Computed values

At the PBEsol level, Pd at the Σ5 (310)[001] symmetric tilt grain boundary in fcc Cu (one solute atom per 0.81 nm²) (remark: only its sign in r2SCAN was checked against measurements) shows a Rice-Wang change in the work of separation per solute atom (negative if embrittling) (solute at its most stable site on either fracture surface) of 0.38 eV.
According to PBEsol, Si at the W Σ3 (112) symmetric tilt GB with [11̄0] tilt axis (bcc) (1 solute atom per 0.74 nm²) (remark: only its sign in r2SCAN was checked against measurements) has a Rice-Wang change in the work of separation per solute atom (negative if embrittling) (solute at its most stable site on either fracture surface) of -1.66 eV.
At the RPBE level, In segregated at the Σ7 (213̄0)[0001] symmetric tilt grain boundary in hcp Ru (1 solute atom per 0.61 nm²) (remark: only its sign in r2SCAN was checked against measurements; the host has moments that may be an artifact) shows a Rice-Wang change in the work of separation per solute atom (negative if embrittling) (solute left where the cleavage finds it) of -0.61 eV.
According to r2SCAN, Cu at the Σ5 (001) twist grain boundary in fcc Ir (one solute atom per 0.74 nm²) (remark: only its sign was checked against measurements) has a Rice-Wang change in the work of separation per solute atom (negative if embrittling) (solute left where the cleavage finds it) of -0.41 eV and a change in the work of separation per area (solute left where the cleavage finds it) of -0.09 J/m².
According to r2SCAN, interstitial B at the coincidence interface of Si-terminated CoSi2(111) with Ru(0001) (one solute atom per 0.86 nm², matched at 7:13 surface cells, rotated by 5.2°, Ru strained by 2% and 2%) (remark: this method missed its lab check; an idealized interface, with no sites tried inside the Ru; the conductor would break within itself first) has a Rice-Wang change in the work of separation per solute atom (negative if embrittling) (solute on the CoSi2 fracture surface) of 0.75 eV and a change in the work of separation per area (solute on the CoSi2 fracture surface) of 0.14 J/m².
According to RPBE, interstitial H at the coincidence interface of Al3Sc(111) with O-terminated α-quartz SiO2(0001) (one solute atom per 0.87 nm², matched at 3:4 surface cells, rotated by 30°, SiO2 strained by 1.7% and 1.7%) (remark: the same calculation in r2SCAN missed its lab check; an idealized interface, with no sites tried inside the SiO2; the partner has distorted; a lower structure may exist; the conductor would break within itself first; the fracture surfaces are metastable; the bare oxygen-rich face may have a lower form) has a Rice-Wang change in the work of separation per solute atom (negative if embrittling) (solute on the Al3Sc fracture surface) of -0.04 eV.
According to r2SCAN, the Mo (bcc) grain boundary (Σ3, twist, (110) plane) with Ag solute (1 solute atom per 0.84 nm²) (remark: only its sign was checked against measurements) has a Rice-Wang change in the work of separation per solute atom (negative if embrittling) (solute at its most stable site on either fracture surface) of -1.57 eV and a change in the work of separation per area (solute at its most stable site on either fracture surface) of -0.30 J/m².
At the r2SCAN level, Si at the Σ3 symmetric tilt boundary with (112) boundary plane and [11̄0] tilt axis in fcc Rh (1 solute atom per 0.71 nm²) (remark: only its sign was checked against measurements) shows a Rice-Wang change in the work of separation per solute atom (negative if embrittling) (solute left where the cleavage finds it) of -0.33 eV and a change in the work of separation per area (solute left where the cleavage finds it) of -0.07 J/m².
At the r2SCAN level, W substituting for Rh at the Σ3 (112)[1-10] symmetric tilt grain boundary in CsCl-type RhAl (one solute atom per 0.87 nm²) (remark: not checked against measurements) shows a Rice-Wang change in the work of separation per solute atom (negative if embrittling) (solute at its most stable site on either fracture surface) of 0.82 eV, a change in the work of separation per area (solute at its most stable site on either fracture surface) of 0.15 J/m² and a free-surface segregation energy from a substitutional site in bulk RhAl (negative if bound) (solute at its most stable site on either fracture surface) of 0.30 eV.
At the r2SCAN level, Ag substituting for Ni at the (110) twin boundary in MnP-type NiSi (one solute atom per 0.68 nm²) (remark: not checked against measurements; the fracture surfaces are metastable) shows a Rice-Wang change in the work of separation per solute atom (negative if embrittling) (solute at its most stable site on either fracture surface) of -1.53 eV, a change in the work of separation per area (solute at its most stable site on either fracture surface) of -0.36 J/m² and a free-surface segregation energy from a substitutional site in bulk NiSi (negative if bound) (solute at its most stable site on either fracture surface) of -1.93 eV.
According to PBEsol, W at the coincidence interface of Mo(110) with Si-terminated 3C-SiC(111) (one solute atom per 0.84 nm², matched at 6:5 surface cells, rotated by 19.5°, SiC strained by 2.3% and 0.2%) (remark: the same calculation in r2SCAN missed its lab check; an idealized interface, with no sites tried inside the SiC; includes a transfer of charge that parted faces wouldn't have) has a Rice-Wang change in the work of separation per solute atom (negative if embrittling) (solute on the SiC fracture surface) of 2.45 eV.
At the r2SCAN level, S on the Si sublattice at the Σ3 (111)[11̄0] symmetric tilt GB of CaF2-type NiSi₂ (1 solute atom per 0.88 nm²) (remark: not checked against measurements) shows a Rice-Wang change in the work of separation per solute atom (negative if embrittling) (solute at its most stable site on either fracture surface) of 0.09 eV, a change in the work of separation per area (solute at its most stable site on either fracture surface) of 0.02 J/m² and a free-surface segregation energy from a substitutional site in bulk NiSi2 (negative if bound) (solute at its most stable site on either fracture surface) of -1.58 eV.
At the PBEsol level, Zn at the coincidence interface of Ru(0001) with Ti-terminated TiN(111) (one solute atom per 1.01 nm², matched at 16:13 surface cells, rotated by 13.9°, TiN strained by 0.3% and 0.3%) (remark: the same calculation in r2SCAN missed its lab check; an idealized interface, with no sites tried inside the TiN; the conductor would break within itself first) shows a Rice-Wang change in the work of separation per solute atom (negative if embrittling) (solute on the TiN fracture surface) of -0.27 eV.
According to r2SCAN, interstitial O at the coincidence interface of tetragonal MoSi2(110) with β-Si3N4(0001) (area per solute 0.53 nm², supercell with 3:1 surface cells, rotation angle 29.9°, in-plane strains in Si₃N₄ of 3.1% and 2.8%) (remark: this method missed its lab check; an idealized interface, with no sites tried inside the Si3N4; the fracture surfaces are metastable) has a Rice-Wang change in the work of separation per solute atom (negative if embrittling) (solute on the MoSi2 fracture surface) of -0.50 eV and a change in the work of separation per area (solute on the MoSi2 fracture surface) of -0.15 J/m².
According to PBEsol, interstitial B at the (103)[010] symmetric tilt grain boundary in C11b WSi2 (one solute atom per 1.00 nm²) (remark: not checked against measurements) has a Rice-Wang change in the work of separation per solute atom (negative if embrittling) (solute at its most stable site on either fracture surface) of -1.56 eV.
At the r2SCAN level, interstitial H at the coincidence interface of Si-terminated CoSi2(111) with β-Si3N4(0001) (area per solute 0.49 nm², supercell with 4:1 surface cells, rotation angle 0°, in-plane strains in Si₃N₄ of -1.2% and -1.2%) (remark: this method missed its lab check; an idealized interface, with no sites tried inside the Si3N4; may not be fully relaxed; the fracture surfaces are metastable) shows a Rice-Wang change in the work of separation per solute atom (negative if embrittling) (solute on the CoSi2 fracture surface) of 0.08 eV and a change in the work of separation per area (solute on the CoSi2 fracture surface) of 0.03 J/m².
According to PBEsol, interstitial C at the Σ3 (112)[1-10] symmetric tilt grain boundary in L12 Al3Sc (1 solute atom per 1.64 nm²) (remark: not checked against measurements; the cut leaves faces that lie above the crystal's plain ones) has a Rice-Wang change in the work of separation per solute atom (negative if embrittling) (solute at its most stable site on either fracture surface) of -0.32 eV.
At the RPBE level, C at the coincidence-site-lattice (CSL) interface of Cu(111) and trigonal Ta₂N(0001) with Ta termination (area per solute 0.72 nm², supercell with 13:9 surface cells, rotation angle 13.9°, in-plane strains in Ta₂N of -1.2% and -1.2%) (remark: the same calculation in r2SCAN missed its lab check; an idealized interface, with no sites tried inside the Ta2N; the conductor would break within itself first) shows a Rice-Wang change in the work of separation per solute atom (negative if embrittling) (solute on the Ta2N fracture surface) of -0.78 eV.
At the r2SCAN level, interfacial Th at coincident Ir(111)/Ti(0001) (solute coverage 1 atom per 1.02 nm², 16:13 coincidence cell, 13.9° rotation, Ti strained 2.7% and 2.7%) (remark: this method missed its lab check; an idealized interface, with no sites tried inside the Ti; the interface's composition is only metastable; a lower structure may exist; the conductor would break within itself first) shows a Rice-Wang change in the work of separation per solute atom (negative if embrittling) (solute on the Ti fracture surface) of 0.52 eV and a change in the work of separation per area (solute on the Ti fracture surface) of 0.08 J/m².
According to RPBE, interstitial H at the coincidence interface of Pnma NiSi(010) with Ta-terminated WC-type TaN(0001) (area per solute 1.42 nm², supercell with 5:19 surface cells, rotation angle 7.4°, in-plane strains in TaN of 3.5% and -3%) (remark: the same calculation in r2SCAN missed its lab check; an idealized interface, with no sites tried inside the TaN; the conductor would break within itself first) has a Rice-Wang change in the work of separation per solute atom (negative if embrittling) (solute on the TaN fracture surface) of -1.14 eV.
At the PBEsol level, Si replacing Ni at the Σ9 (221) symmetric tilt boundary about [11̄0] in CsCl-type NiAl (1 solute atom per 0.74 nm²) (remark: not checked against measurements; the cut leaves faces that lie above the crystal's plain ones) shows a Rice-Wang change in the work of separation per solute atom (negative if embrittling) (solute left where the cleavage finds it) of -1.06 eV.
At the RPBE level, Ru at the coincidence interface of Rh(111) with β-Si3N4(0001) (one solute atom per 1.56 nm², matched at 25:3 surface cells, rotated by 30°, Si3N4 strained by 2% and 2%) (remark: the same calculation in r2SCAN missed its lab check; an idealized interface, with no sites tried inside the Si3N4) shows a Rice-Wang change in the work of separation per solute atom (negative if embrittling) (solute on the Rh fracture surface) of -0.08 eV.
At the RPBE level, interstitial F at the coincidence interface of C54 TiSi2(001) with Si-terminated 3C-SiC(111) (one solute per 0.59 nm² of interface, 3:7 surface-cell match, rotation angle 10.7°, SiC under 1.6% and 1% in-plane strain, a shortest, c longest) (remark: the same calculation in r2SCAN missed its lab check; an idealized interface, with no sites tried inside the SiC; includes a transfer of charge that parted faces wouldn't have) shows a Rice-Wang change in the work of separation per solute atom (negative if embrittling) (solute on the SiC fracture surface) of -3.45 eV.
According to r2SCAN, interfacial F at coincident Mo(110)/Ti(0001) (solute coverage 1 atom per 1.05 nm², 15:14 coincidence cell, 0.4° rotation, Ti strained 1.4% and -0.6%) (remark: this method missed its lab check; an idealized interface, with no sites tried inside the Ti; the partner has distorted; a lower, rearranged form isn't counted; the host has moments that may be an artifact) has a Rice-Wang change in the work of separation per solute atom (negative if embrittling) (solute on the Ti fracture surface) of -1.84 eV and a change in the work of separation per area (solute on the Ti fracture surface) of -0.28 J/m².
At the r2SCAN level, Ta substituting for Al at the Σ5 (310)[001] symmetric tilt grain boundary in CsCl-type RuAl (one solute atom per 0.84 nm²) (remark: not checked against measurements) shows a Rice-Wang change in the work of separation per solute atom (negative if embrittling) (solute at its most stable site on either fracture surface) of -0.13 eV, a change in the work of separation per area (solute at its most stable site on either fracture surface) of -0.02 J/m² and a free-surface segregation energy from a substitutional site in bulk RuAl (negative if bound) (solute at its most stable site on either fracture surface) of 0.19 eV.
At the RPBE level, O in an interstitial site at the coincidence boundary between WSi₂(110) (tetragonal) and SiC(111) (3C polytype, Si-terminated) (area per solute 0.71 nm², supercell with 4:9 surface cells, rotation angle 0.2°, in-plane strains in SiC of -1.7% and -2.5%) (remark: the same calculation in r2SCAN missed its lab check; an idealized interface, with no sites tried inside the SiC; includes a transfer of charge that parted faces wouldn't have) shows a Rice-Wang change in the work of separation per solute atom (negative if embrittling) (solute on the SiC fracture surface) of -1.26 eV.
According to r2SCAN, substitutional S on Sc sites at the Al₃Sc(111)/TaN(0001) interface (WC-type TaN, Ta-terminated) (area per solute 0.87 nm², supercell with 1:4 surface cells, rotation angle 0°, in-plane strains in TaN of -1.6% and -1.6%) (remark: this method missed its lab check; an idealized interface, with no sites tried inside the TaN; the host has moments that may be an artifact; the conductor would break within itself first) has a Rice-Wang change in the work of separation per solute atom (negative if embrittling) (solute on the TaN fracture surface) of -2.56 eV and a change in the work of separation per area (solute on the TaN fracture surface) of -0.47 J/m².
At the r2SCAN level, Mn substituting for Al at the (211) twin boundary in θ-CuAl₂ (1 solute atom per 0.74 nm²) (remark: not checked against measurements) shows a Rice-Wang change in the work of separation per solute atom (negative if embrittling) (solute at its most stable site on either fracture surface) of 0.28 eV, a change in the work of separation per area (solute at its most stable site on either fracture surface) of 0.06 J/m² and a free-surface segregation energy from a substitutional site in bulk CuAl2 (negative if bound) (solute at its most stable site on either fracture surface) of -0.14 eV.
According to PBEsol, N at the coincidence interface of Mo(110) with N-terminated TiN(111) (one solute atom per 0.98 nm², matched at 14:13 surface cells, rotated by 0.8°, TiN strained by 0.2% and -2.7%) (remark: the same calculation in r2SCAN missed its lab check; an idealized interface, with no sites tried inside the TiN; the fracture surfaces are metastable) has a Rice-Wang change in the work of separation per solute atom (negative if embrittling) (solute on the TiN fracture surface) of 1.21 eV.
According to PBEsol, Ni at the coincidence interface of Cu(111) with β-Si3N4(0001) (one solute atom per 0.50 nm², matched at 9:1 surface cells, rotated by 0°, Si3N4 strained by -0.3% and -0.3%) (remark: the same calculation in r2SCAN missed its lab check; an idealized interface, with no sites tried inside the Si3N4; the conductor would break within itself first; the fracture surfaces are metastable; includes a transfer of charge that parted faces wouldn't have) has a Rice-Wang change in the work of separation per solute atom (negative if embrittling) (solute on the Si3N4 fracture surface) of 0.87 eV.
At the RPBE level, NiAl(110)/WC-type TaN(0001) CSL heterointerface (Ta-terminated TaN) with interstitial C (area per solute 1.51 nm², supercell with 13:20 surface cells, rotation angle 16.1°, in-plane strains in TaN of 1.5% and -0.6%) (remark: the same calculation in r2SCAN missed its lab check; an idealized interface, with no sites tried inside the TaN; a lower, rearranged form isn't counted; the conductor would break within itself first) shows a Rice-Wang change in the work of separation per solute atom (negative if embrittling) (solute on the NiAl fracture surface) of 1.00 eV.
At the r2SCAN level, Al at the Rh(111)/TiN(111) coincidence interface with Ti-terminated TiN (area per solute 1.00 nm², supercell with 16:13 surface cells, rotation angle 13.9°, in-plane strains in TiN of -0.4% and -0.4%) (remark: this method missed its lab check; an idealized interface, with no sites tried inside the TiN; the conductor would break within itself first) shows a Rice-Wang change in the work of separation per solute atom (negative if embrittling) (solute on the TiN fracture surface) of 2.00 eV and a change in the work of separation per area (solute on the TiN fracture surface) of 0.32 J/m².